hydrogen-passivated Si(100)-2×1 surface with one hydrogen atom on each dimer atom, etch step (*Si)2(*SiH)SiH + HCl(g) → (*Si)2SiHCl + *SiH2 (HCl breaking the Si-Si dimer bond; biaxially strained by -2%), 1.14 nm² cell; transition-state theory on rev-vdW-DF2//r2SCAN+rVV10 (remark: r2SCAN+rVV10 missed its lab check on barriers); log10 of the rate of crossing the barrier in s⁻¹ (from the gas at 1 Torr, per free site, 25 °C): -14.8; log10 of the rate of crossing the barrier in s⁻¹ (from the gas at 1 Torr, per free site, 250 °C): -7.1; log10 of the rate of crossing the barrier in s⁻¹ (from the gas at 1 Torr, per free site, 600 °C): -2.8; log10 of the rate constant of crossing the barrier in s⁻¹ (from the adsorbed state, 25 °C): -8.3
a-InGaZnO4, O atom (bonded to 2 In, 1 Ga and 1 Zn; 3.54 Å from the defect) at an O vacancy holding one H (charge -1; as H on metal; the missing O was bonded to 2 In and 1 Zn; nearest metals In at 2.0 Å, In at 2.1 Å, Zn at 2.4 Å, Ga at 2.8 Å and Ga at 2.9 Å); HSE06 on r2SCAN geometries (remark: such values missed their lab check; a learned potential made the glass; metals trap two of the electrons, and in HSE06 such forms are almost never as stable as charge +1); quadrupole coupling C_Q of ¹⁷O: -3.09 MHz
CHCHCCH + O → CHCCHC + OH reaction with all species adsorbed on Ru(10-15); rev-vdW-DF2 (remark: this method missed its lab check); activation barrier from the separately adsorbed reactants: 1.31 eV
Cu3AsS4 in P-43m, r2SCAN structure; HSE06; product ρλ of resistivity and mean free path (constant mean free path): 109 ×10⁻¹⁶ Ω m²
one Ga atom on free-standing pristine monolayer 1H-NbS2, at the transition state for passing through; rev-vdW-DF2; distance from the sheet's mid-plane: 0.73 Å; Bader charge of Ga: 0.73 e; Hirshfeld moment of Ga: 0.00 μB; net spin moment: 0 μB; shortest Ga-S distance: 2.19 Å; shortest Ga-Nb distance: 2.58 Å
amorphous Al2O3 surface bearing 7.2 OH groups per nm², reaction Mo(CO)6 → Mo(CO)5* + CO at a full inhibitor layer of benzotriazole (bound by benzotriazole + OH* → C6H4N3* + H2O; 3.6 per nm²), less one molecule per cell,, 1.11 nm² cell, gas at 10 Pa; transition-state theory on HSE06-D3(BJ)//r2SCAN+rVV10 (remark: not checked against measurements; one patch of a glass that a learned potential made; the slab has a lower form; with estimated vibrations); log10 of the rate constant of the reaction from the adsorbed state in s⁻¹ (250 °C): -1.9
GaCl adsorbed on bare Cu(111), coverage 1.14 per nm², intact; RPBE (remark: the same calculation in r2SCAN+rVV10 missed its lab check); adsorption energy (negative if bound): -0.95 eV
gas-phase SbHF2 fragmenting into SbHF and atomic fluorine; PBE0-D3(BJ)//ωB97X-D3(BJ) (remark: not checked against measurements); bond dissociation energy at 0 K: 4.50 eV